Simulation summary

## TiIrRhPb (I-4m2)
PBEsol+SOC results
computed band gap: 0.00 eV

## Ca6ZrSe8 (Fm-3m), at 2 GPa
PBEsol0 results
computed band gap: 3.04 eV

## Ta2Ru3In (P4/mmm)
HSE06 results
computed band gap: 0.00 eV

## AlB5N6 (P3m1), at 10 GPa
vdW-DF2 results
computed band gap: 3.81 eV

## Cd5SSe4 (R3m)
PBEsol+D3(BJ) results
computed band gap: 0.55 eV

## spinel ZnGa2O4, at p = 3 GPa
HSE06 results
computed band gap: 4.47 eV

## Ga2AlN2P (Imm2), +1.5% equibiaxial strain in (100), other strain components zero
B1WC results
computed band gap: 0.88 eV

## strontium oxide (SrO2) (Pna21)
CAM-B3LYP results
computed band gap: 9.02 eV

## corundum-type V2O3 (R-3c), (10-10) in-plane biaxial strain of -1.2%
PBEsol results
computed band gap: 0.00 eV
expt.: unstrained V2O3 (phase not stated): band gap = 0.66 eV (low-temperature insulating phase)

## W3VCN (Imm2)
r²SCAN+rVV10 results
computed band gap: 0.00 eV

## Sr3SSe2 (P-3m1), ε = +1% along [1-100], all other strain components zero
r2SCAN results
computed band gap: 2.70 eV

## MgGaAlSeSTe2 (P1)
MS2 results
computed band gap: 2.24 eV

## CdZn4O5 (R3m)
HSE06 results
computed band gap: 1.68 eV

## ordered In0.75Al0.25N (Cm)
HSE06 results
computed band gap: 1.00 eV

## niobium oxide (Nb2O5) (C2/m)
r²SCAN+rVV10 results
remark: doubtful: it relaxed to a cell whose proportions differ from the given one's by over 8%
computed band gap: 2.87 eV
expt.: Nb2O5 (phase not stated): band gap = 3.4 eV (n-type)

## Sr2Bi2O7 (Imma), -0.8% uniaxial strain along [001]
rVV10 results
computed band gap: 0.48 eV

## copper mercury lead sulfide (Cu2HgPbS4) (I-42m), +2% equibiaxial strain in (001), other strain components zero
r²SCAN+rVV10 results
computed band gap: 0.00 eV

## TiPt2S2Se4 (Cm), at the lattice parameters of ZrPt2S2Se4
HSE06+D3(BJ) results
computed band gap: 1.05 eV

## LaScPS (R3m), at the lattice parameters of LaYPS
HSE06 results
computed band gap: 0.00 eV

## intermetallic Lu2ZnIn (P4/mmm)
PBEsol results
computed band gap: 0.00 eV

## GdScCu2O2Te2 (P4mm)
AM05+U results
computed band gap: 0.45 eV

## ScBiAs2O8 (Pnc2)
LDA results
computed band gap: 3.01 eV

## CaHfO3 (R3c)
DD-RSH-CAM results
computed band gap: 7.86 eV

## intermetallic Pt7Pd (Fm-3m)
r2SCAN results
computed band gap: 0.00 eV